First-principles data

We ran r2SCAN meta-GGA on the bcc Mo(110) / Al2Mo-terminated R-3c Al5Mo(0001) junction (bottom-up, matched 15:5 in-plane cells, ≤ 2.7% lattice strain, aligned close-packed directions) (remark: this method missed its lab check; an idealized interface) and found that its interfacial work of adhesion, Al₅Mo overlayer on Mo is 4.36 J/m².

We ran r2SCAN ΔSCF on r2SCAN+rVV10 geometries on a Hf atom (in C4H12HfN2; bonded to 2 N, and to 4 O of the surface) of the adsorbed product of the step O-H* + O-Hf(NMe2)3* → (O)2Hf(NMe2)2* + HNMe2 (earlier: Hf(NMe2)4 binds at O-H and loses NMe2 as HNMe2) on hydroxylated monoclinic HfO2(-111), with 2.3 terminal OH and 2.3 bridging OH per nm² (coverage 0.76 per nm²) (remark: its lab check passed, but had no case like this; its calibration, in a metal, may not carry over; the product may have lower forms; less sure for a transition metal in a compound) and found that its Hf 4f7/2 core ionization energy (relative to the vacuum level of the surface with no adsorbate, calibrated using one experimental peak) is 20.34 eV.

We ran ωB97M(2)//PBE0-D3(BJ) on the gas-phase reaction SiMe2Cl2 + H2O → SiMe2Cl(OH) + HCl and found that its reaction enthalpy at 298 K is -5.0 kJ mol⁻¹.

When the gas-phase reaction Ta(NtBu)(OtBu)3 → Ta(NtBu)(OH)(OtBu)2 + Me2C=CH2 is calculated with r2SCAN-D4//PBE0-D3(BJ) (remark: not checked against measurements), the reaction enthalpy at 298 K is 78.0 kJ mol⁻¹.

When an N atom (bonded to H and 2 C, and to Mo of the surface) of intact adsorbed HNMe2 on uncovered (110) face of molybdenum (surface coverage 0.89 nm⁻²) is calculated with PBEsol ΔSCF on r2SCAN+rVV10 geometries (remark: not checked against measurements), the core-level N 1s binding-energy shift (relative to N bonded to H and 2 C in gaseous HNMe2, after adding the adsorbate-free surface's work function) is -0.13 eV.

When atomic F adsorbed on α-cristobalite SiO2(101) with 4.9 Si-H per nm² (coverage of 0.61 nm⁻²) is calculated with r2SCAN+rVV10 (remark: at best metastable, as a reacted form is lower in r2SCAN+rVV10; a bond of the surface opens), the net charge of the adsorbed species by Bader partitioning is -0.87 e, the vacuum-level change caused by the adsorbate is 0.20 eV and the unsigned net spin moment of the adsorbate by Hirshfeld population analysis is 0.00 μB.

When H₂Se adsorbed on Si(111)-(1×1)-H with monolayer H termination of the top Si atoms (undissociated, 0.87 molecules/nm²) is calculated with ωB97M-V//r2SCAN+rVV10 (remark: not checked against measurements), the adsorption energy, negative when adsorption is favourable is -0.15 eV.

When a Be dopant on an Al site in corundum (Al₂O₃) (q = -1, with off-site relaxation of the beryllium atom) is calculated with DFT (PBEsol), the Be–O distance for the 3 nearest O atoms among the neighbors of Be and of its initial site is 1.65 Å, the Be–O bond-stretching force constant k (3 closest O among the neighbours of Be and of its original site) is 5.3 eV/Å², the length of the 4th to 6th shortest Be···O contacts among O atoms neighboring Be or its site before relaxation is 2.41 Å and the Be–O bond-stretching force constant (4th to 6th closest O atoms among the neighbours of Be and of its original site) is -2.4 eV/Å².